{"compound": "CH2OH* → CH2* + OH* on Ru(0001)", "method": "rev-vdW-DF2", "remark": "not checked against measurements", "reaction energy E_rxn, non-interacting separate adsorbates [eV]": -0.90}